First-principles data

amorphous In-Ga-Zn oxide (In:Ga:Zn = 3:1:2), O atom (neighbours Zn at 1.96 Å (which has 4 O), Zn at 2.05 Å (4 O), In at 2.11 Å (5 O), In at 2.31 Å (6 O)), defect-free, quenched sample 1, 1 eV broadening, energy scale calibrated to ZnO's measured peak
functional: LAK with a full core hole on r2SCAN geometries
remark: not checked against measurements; a learned potential made the glass
O K-edge absorption cross section at the 1st of 4 peaks: 0.91 Mb
σ$_{abs}$ at O K-edge peak 2 of 4: 0.69 Mb
O K-edge NEXAFS cross section at the 3rd of 4 maxima: 0.61 Mb
O K-edge NEXAFS peak height (absolute cross section, 4th of 4 peaks): 0.40 Mb

H-covered AlN(000-1), reaction Ga(CH3)3(g) + H* → Ga(CH3)2* + CH4(g) (exchange with a surface group; the molecule's C atom bonds to the surface group's H atom, and the rest of the molecule stays on the surface) at a surface N atom, H on three top atoms in four, 1.00 nm² cell
functional: r2SCAN+rVV10
transition-state Bader charge of the reacting N atom: -2.31 e
transition-state Bader charge of the reacting H atom: 0.34 e
transition-state Bader charge of the reacting Ga atom: 1.42 e
transition-state Bader charge of the reacting C atom: -0.39 e